Computed values

PBEsol ΔSCF on r2SCAN+rVV10 geometries run on bare NiSi(010), in the setting Pnma, whose b is the shortest axis, I atom (bonded to Si of the surface) of reacted HfI4 (split into HfI2 (on Ni and Si), I (on Ni) and I (on Si)), coverage 0.89 per nm² (remark: its lab check passed, but had no case like this; the thin slab distorts; the surface is metastable, as it has a lower form; other products may be lower) finished: I 3d5/2 BE (vs. E_F, one-point calibration to experiment) = 619.30 eV